Simulation summary

r²SCAN predicts that tetragonal MoSi2 (space group I4/mmm) (C11b-type, [101] tensile loading, transverse and shear stresses relaxed) has a relative change in volume ΔV/V_0 under 1% tensile strain of 0.7 %, a relative change in volume ΔV/V_0 under 2.5% tensile strain of 1.7 %, a relative change in volume ΔV/V_0 under 5% tensile strain of 3.5 %, a relative change in volume ΔV/V_0 under 7.5% tensile strain of 5.4 % and a relative change in volume ΔV/V_0 under 10% tensile strain of 7.1 %.
r²SCAN predicts that hexagonal TaN (space group P-6m2) (structure type WC, [0001] tensile test at a constant 8 GPa confining pressure, otherwise relaxed, stress and strain zeroed after hydrostatic loading) has a relative change in volume ΔV/V_0 under 1% tensile strain of 0.6 %, a relative change in volume ΔV/V_0 under 2.5% tensile strain of 1.6 %, a relative change in volume ΔV/V_0 under 5% tensile strain of 3.3 %, a relative change in volume ΔV/V_0 under 7.5% tensile strain of 5.1 %, a relative change in volume ΔV/V_0 under 10% tensile strain of 6.9 % and a relative change in volume ΔV/V_0 under 12.5% tensile strain of 8.8 %.
r²SCAN predicts that cubic Si (space group Fd-3m) (fully relaxed (110)[001] shear deformation) has a shear-induced dilatation at 1.4% shear strain of 0.0 %, a shear-induced dilatation at 3.5% shear strain of 0.0 %, a shear-induced dilatation at 7% shear strain of 0.0 %, a shear-induced dilatation at 10.5% shear strain of 0.0 %, a shear-induced dilatation at 14% shear strain of 0.0 % and a shear-induced dilatation at 17.5% shear strain of -0.2 %.
r²SCAN predicts that cubic Rh (space group Fm-3m) (relaxed [100] tensile loading at a fixed hydrostatic pressure of 4 GPa, with the pressurized crystal as the stress and strain reference) (remark: run without spin, though a magnetic state lies lower at the highest stress; past the first instability in r2SCAN) has a relative change in volume ΔV/V_0 under 27.5% tensile strain of 12.6 %, a relative change in volume ΔV/V_0 under 30% tensile strain of 14.0 %, a relative change in volume ΔV/V_0 under 32.5% tensile strain of 15.4 %, a relative change in volume ΔV/V_0 under 35% tensile strain of 16.9 % and a relative change in volume ΔV/V_0 under 37.5% tensile strain of 18.3 %.
r²SCAN gives RuAl (space group Pm-3m) (in tension along [111], other stresses relaxed) (remark: run without spin, though a magnetic state lies lower at the highest stress; past the first instability in r2SCAN) a relative change in volume ΔV/V_0 under 30% tensile strain of 12.0 %.
r²SCAN gives an ordered alloy with B substituting for 1 of 6 Al atoms in AlN (space group P63mc) (B4 parent lattice, cell formula Al5BN6, cell symmetry P31m, total charge 0, shear plane (10-10), shear direction [-12-10], all other stresses zero) a shear-induced dilatation at 1.4% shear strain of 0.0 %, a shear-induced dilatation at 3.5% shear strain of 0.0 %, a shear-induced dilatation at 7% shear strain of -0.1 %, a shear-induced dilatation at 10.5% shear strain of -0.2 %, a shear-induced dilatation at 14% shear strain of -0.4 % and a shear-induced dilatation at 17.5% shear strain of -0.8 %.
r²SCAN gives MgO (space group Fm-3m) (in tension along [111], other stresses relaxed) (remark: past the first instability in r2SCAN) a relative change in volume ΔV/V_0 under 32.5% tensile strain of 35.7 %, a relative change in volume ΔV/V_0 under 35% tensile strain of 39.3 %, a relative change in volume ΔV/V_0 under 37.5% tensile strain of 43.1 %, a relative change in volume ΔV/V_0 under 40% tensile strain of 47.0 %, a relative change in volume ΔV/V_0 under 42.5% tensile strain of 50.8 % and a relative change in volume ΔV/V_0 under 45% tensile strain of 54.8 %.
r²SCAN gives cubic CoSi2 (space group Fm-3m) (cubic fluorite phase, [100] tensile loading, zero lateral and shear stresses) (remark: run without spin, though a magnetic state lies lower at the highest stress; past the first instability in r2SCAN) a relative change in volume ΔV/V_0 under 45% tensile strain of 19.5 %, a relative change in volume ΔV/V_0 under 47.5% tensile strain of 21.0 %, a relative change in volume ΔV/V_0 under 50% tensile strain of 22.6 %, a relative change in volume ΔV/V_0 under 52.5% tensile strain of 24.2 %, a relative change in volume ΔV/V_0 under 55% tensile strain of 25.9 % and a relative change in volume ΔV/V_0 under 57.5% tensile strain of 27.6 %.
r²SCAN gives hexagonal Si3N4 (space group P63/m) (β-Si3N4-type phase, (0001)[-12-10] slip system, shear with all other strains free to relax) a shear-induced dilatation at 1.4% shear strain of 0.0 %, a shear-induced dilatation at 3.5% shear strain of 0.0 %, a shear-induced dilatation at 7% shear strain of -0.2 %, a shear-induced dilatation at 10.5% shear strain of -0.4 %, a shear-induced dilatation at 14% shear strain of -0.7 % and a shear-induced dilatation at 17.5% shear strain of -1.1 %.
r²SCAN gives trigonal SiO2 (space group P3121) (α-quartz phase, under uniaxial compressive stress along [10-10]) a change in volume when compressed to 23% strain of -14.6 % and a change in volume when compressed to 24% strain of -14.2 %.
r²SCAN gives cubic Al (space group Fm-3m) (fully relaxed (111)[1-10] shear deformation) a shear-induced dilatation at 1.4% shear strain of 0.0 %, a shear-induced dilatation at 3.5% shear strain of 0.1 %, a shear-induced dilatation at 7% shear strain of 0.4 %, a shear-induced dilatation at 10.5% shear strain of 0.8 % and a shear-induced dilatation at 14% shear strain of 1.3 %.
r²SCAN predicts that cubic Mo (space group Im-3m) (stretched along [111] with all other stress components relaxed to a constant 2 GPa hydrostatic tension, stress and strain in excess of their hydrostatic values) (remark: past the first instability in r2SCAN) has a relative change in volume ΔV/V_0 under 22.5% tensile strain of 8.5 %, a relative change in volume ΔV/V_0 under 25% tensile strain of 9.3 % and a relative change in volume ΔV/V_0 under 27.5% tensile strain of 9.8 %.
r²SCAN gives cubic C (space group Fd-3m) (relaxed (111)[11-2] shear, constant hydrostatic P = 8 GPa, stress and strain measured from the pressurized state) a shear-induced dilatation at 1.4% shear strain of 0.0 %, a shear-induced dilatation at 3.5% shear strain of 0.0 %, a shear-induced dilatation at 7% shear strain of 0.1 %, a shear-induced dilatation at 10.5% shear strain of 0.2 %, a shear-induced dilatation at 14% shear strain of 0.4 % and a shear-induced dilatation at 17.5% shear strain of 0.6 %.
r²SCAN predicts that SiC (space group P63mc) (4H polytype, in uniaxial strain normal to (10-10), lateral lattice held) has a relative change in volume ΔV/V_0 under 16.8% tensile strain of 16.8 %, a relative change in volume ΔV/V_0 under 18% tensile strain of 18.0 %, a relative change in volume ΔV/V_0 under 19.5% tensile strain of 19.5 % and a relative change in volume ΔV/V_0 under 21% tensile strain of 21.0 %.
r²SCAN gives cubic AlNi (space group Pm-3m) (relaxed [100] tensile loading at a fixed hydrostatic pressure of 4 GPa, with the pressurized crystal as the stress and strain reference) a relative change in volume ΔV/V_0 under 1% tensile strain of 0.2 %, a relative change in volume ΔV/V_0 under 2.5% tensile strain of 0.5 %, a relative change in volume ΔV/V_0 under 5% tensile strain of 1.0 %, a relative change in volume ΔV/V_0 under 7.5% tensile strain of 1.4 %, a relative change in volume ΔV/V_0 under 10% tensile strain of 1.8 % and a relative change in volume ΔV/V_0 under 12.5% tensile strain of 2.2 %.
r²SCAN predicts that an ordered alloy with Ga substituting for 1 of 4 In atoms in InP (space group F-43m) (cell formula In3GaP4, SG P-43m, charge 0, shear plane (111), shear direction [11-2], other σ_ij = 0) has a shear-induced dilatation at 42% shear strain of -6.0 % and a shear-induced dilatation at 45.5% shear strain of -7.2 %.
r²SCAN gives tetragonal WSi2 (space group I4/mmm) (C11b structure, uniaxial compression along [110], all other stress components relaxed) a change in volume when compressed to 12% strain of -7.5 % and a change in volume when compressed to 14% strain of -8.1 %.
r²SCAN predicts that Ta (space group Im-3m) (under a constant hydrostatic pressure of 4 GPa, in tension along [111], other stresses relaxed, stress and strain counted from the hydrostatic state) (remark: the structure may change to another form before the highest stress) has a relative change in volume ΔV/V_0 under 9.4% tensile strain of 2.5 %, a relative change in volume ΔV/V_0 under 10% tensile strain of 2.6 %, a relative change in volume ΔV/V_0 under 12.5% tensile strain of 3.3 %, a relative change in volume ΔV/V_0 under 15% tensile strain of 4.3 %, a relative change in volume ΔV/V_0 under 17.5% tensile strain of 5.4 % and a relative change in volume ΔV/V_0 under 20% tensile strain of 6.5 %.
r²SCAN gives hexagonal Ru (space group P63/mmc) (compressive loading in the [2-1-10] direction, uniaxial stress state) a change in volume when compressed to 0.8% strain of -0.4 %, a change in volume when compressed to 2% strain of -1.1 %, a change in volume when compressed to 4% strain of -2.2 %, a change in volume when compressed to 6% strain of -3.2 %, a change in volume when compressed to 8% strain of -4.2 % and a change in volume when compressed to 10% strain of -5.1 %.
r²SCAN gives cubic GaAs (space group F-43m) (fully relaxed (001)[110] shear deformation) a shear-induced dilatation at 1.4% shear strain of 0.0 %, a shear-induced dilatation at 3.5% shear strain of 0.0 %, a shear-induced dilatation at 7% shear strain of 0.1 %, a shear-induced dilatation at 10.5% shear strain of 0.3 %, a shear-induced dilatation at 14% shear strain of 0.4 % and a shear-induced dilatation at 17.5% shear strain of 0.7 %.
GGA-PBEsol gives cubic Fe (space group Im-3m) (fully relaxed (001)[100] shear deformation) a shear-induced dilatation at 1.4% shear strain of 0.0 %, a shear-induced dilatation at 3.5% shear strain of 0.2 %, a shear-induced dilatation at 7% shear strain of 0.6 %, a shear-induced dilatation at 10.5% shear strain of 1.2 %, a shear-induced dilatation at 14% shear strain of 2.0 % and a shear-induced dilatation at 17.5% shear strain of 2.9 %.
r²SCAN gives cubic Ir (space group Fm-3m) (one-dimensional strain normal to (100), laterally clamped) a relative change in volume ΔV/V_0 under 1.2% tensile strain of 1.2 %, a relative change in volume ΔV/V_0 under 3% tensile strain of 3.0 %, a relative change in volume ΔV/V_0 under 6% tensile strain of 6.0 % and a relative change in volume ΔV/V_0 under 9% tensile strain of 9.0 %.
r²SCAN gives TiSi2 (space group Fddd) (C54 structure, axes b < a < c, in compression along [010], other stresses relaxed) a change in volume when compressed to 0.8% strain of -0.6 %, a change in volume when compressed to 2% strain of -1.5 %, a change in volume when compressed to 4% strain of -2.9 %, a change in volume when compressed to 6% strain of -4.2 %, a change in volume when compressed to 8% strain of -5.4 % and a change in volume when compressed to 10% strain of -6.5 %.
r²SCAN gives cubic Al2Pt (space group Fm-3m) (cubic fluorite phase, [100] tensile loading, zero lateral and shear stresses) (remark: past the first instability in r2SCAN) a relative change in volume ΔV/V_0 under 10% tensile strain of 2.0 %, a relative change in volume ΔV/V_0 under 12.5% tensile strain of 2.3 %, a relative change in volume ΔV/V_0 under 15% tensile strain of 2.8 %, a relative change in volume ΔV/V_0 under 17.5% tensile strain of 3.2 %, a relative change in volume ΔV/V_0 under 20% tensile strain of 3.7 % and a relative change in volume ΔV/V_0 under 22.5% tensile strain of 4.4 %.